Cu2CrS4 (space group #111), -1% (001) biaxial strain
functional: LDA
cell volume per atom: 18 Å³/atom

LaInAl3 (space group #107)
functional: PET-MAD-S 1.6 (machine-learned potential)
cell volume per atom: 22 Å³/atom